{"formula": "RbNiF3", "sg": "Pm-3m", "xc": "PBE", "CBM effective mass [mₑ]": 2.32}